Computed values

Q: What does r²SCAN+U give for PaPu6O12 [R-3]?
A: The net magnetization is 1.15 T and the spin polarization ratio at the Fermi level is 100 %.

Q: What does DFT (r2SCAN) give for intermetallic YMnAl2 [Cmcm]?
A: The net magnetization is 0.48 T and the spin polarization ratio at the Fermi level is -36 %.